Simulation summary

Compound & Space group & System & Functional & Result \\
\hline
diamond (carbon) & - & magnesium–oxygen complex (Mg$_{C}$–O$_{C}$), charge +2, spin 1, about C3v symmetry, nucleus: C with 3 C at 1.48 to 1.49 Å and 1 Mg at 1.87 Å, with the most spin, mean of 3 alike & HSE06 & ¹³C Fermi contact term a 30.6 MHz; anisotropic ¹³C HFC A$_{aniso}$ (A∥ = A$_{iso}$ + 2A_aniso) 24.9 MHz; net spin within the atom's Voronoi cell 0.402 electrons; PAW-sphere s spin population of the atom 0.017 electrons; p contribution to the site's PAW-sphere spin magnetisation 0.268 electrons \\
4H-carborundum & P6$_3$mc, No. 186 & chlorine–phosphorus complex (Cl$_{C}$–P$_{Si}$), 4H polytype, charge -1, spin 1/2, on the hexagonal site of C and the quasi-cubic site of Si, about C1 symmetry, nucleus: C with 4 Si at 1.88 to 1.90 Å, 4.42 Å from the atom with the most spin & PBEsol on HSE06 geometries & ¹³C Fermi contact term a 25.0 MHz; anisotropic ¹³C HFC A$_{aniso}$ (A∥ = A$_{iso}$ + 2A_aniso) 1.36 MHz; net spin within the atom's Voronoi cell 0.015 electrons \\